Q: What does DFT (r2SCAN) give for KNa2BO3 (space group Pmmn)?
A: The total magnetic moment per atom is 0.00 μ_B/atom.

Q: What does DFT (r2SCAN) give for KSbO3 (space group #148)?
A: The total magnetic moment per atom is 0.00 μ_B/atom.

Task: estimate the DFT (r2SCAN) result for FeNi3Al2Si2 (space group #4).
Answer: total magnetic moment per atom 0.00 μ_B/atom

Q: What does DFT (r2SCAN) give for HoRhCuSi2 (space group #119) (remark: 4f moments left out)?
A: The total magnetic moment per atom is 0.00 μ_B/atom.

Q: What does DFT (r2SCAN) give for A-La2O3?
A: The total magnetic moment per atom is 0.00 μ_B/atom.

Task: estimate the r2SCANh result for Rb4SnO4 (space group #2).
Answer: total magnetic moment per atom 0.00 μ_B/atom

Q: What does r2SCAN+rVV10 give for TcBr3 (space group Fddd)?
A: The total magnetic moment per atom is 0.50 μ_B/atom.

Task: estimate the DFT-PBE result for CrPt3 (space group #223).
Answer: total magnetic moment per atom 0.00 μ_B/atom
When CrPt3 (Cu3Au type, Pm-3m) is measured, the saturation moment per atom is 0.545 μB (0 K, ordered state).

Task: estimate the rev-vdW-DF2 result for TlSbTe2 (space group #166).
Answer: total magnetic moment per atom 0.00 μ_B/atom

Task: estimate the r2SCAN+D4 result for AgI (space group P63/mmc).
Answer: total magnetic moment per atom 0.00 μ_B/atom

Task: estimate the DFT-PBE result for CsGaTe2 (space group C2).
Answer: total magnetic moment per atom 0.00 μ_B/atom

Q: What does DFT (r2SCAN) give for LiGdW2O8 (space group #82)?
A: The total magnetic moment per atom is 0.58 μ_B/atom.

Q: What does r2SCAN+U give for TlCrO3 (space group #182)?
A: The total magnetic moment per atom is 0.00 μ_B/atom.

Q: What does DFT (r2SCAN) give for La2Mn2O3Se2 (space group #139)?
A: The total magnetic moment per atom is 0.00 μ_B/atom.

Task: estimate the DFT-PBE result for Cs5Mn6Sb4As2 (space group #139).
Answer: total magnetic moment per atom 0.00 μ_B/atom

Q: What does DFT (r2SCAN) give for Mg4H(BH4)7 (space group #8)?
A: The total magnetic moment per atom is 0.00 μ_B/atom.

Q: What does PBE0 give for Be2ScF7 (space group #5)?
A: The total magnetic moment per atom is 0.00 μ_B/atom.

Q: What does r2SCAN+U give for Li2NiMnO4 (space group #74)?
A: The total magnetic moment per atom is 0.12 μ_B/atom.

Q: What does hybrid DFT (HSE06) give for LuScO3 (space group #62)?
A: The total magnetic moment per atom is 0.00 μ_B/atom.

Task: estimate the DFT-PBE result for Ga3S3Br2Cl (space group P21).
Answer: total magnetic moment per atom 0.00 μ_B/atom

Q: What does hybrid DFT (HSE06) give for CsAuICl2 (space group #139)?
A: The total magnetic moment per atom is 0.00 μ_B/atom.

Q: What does DFT (r2SCAN) give for CsAg2As (space group #129)?
A: The total magnetic moment per atom is 0.00 μ_B/atom.

Task: estimate the HSEsol result for RbZnSb (space group P63/mmc).
Answer: total magnetic moment per atom 0.00 μ_B/atom

Q: What does DFT-PBE give for YIr2Si2 (space group P4/nmm)?
A: The total magnetic moment per atom is 0.00 μ_B/atom.